Calculated properties

When a scandium-on-hafnium substitution paired with a fluorine-on-oxygen substitution (Sc_Hf–F_O) in monoclinic HfO2 (space group P2_1/c, monoclinic) (in its lowest form at each charge) is calculated with HSE06 hybrid DFT (remark: not checked against measurements), the defect relaxation volume in charge state +1 at E_F = E_VBM is 0.6 Å³ and the relaxation volume in charge state +1 with the Fermi level at the conduction band minimum is 0.7 Å³.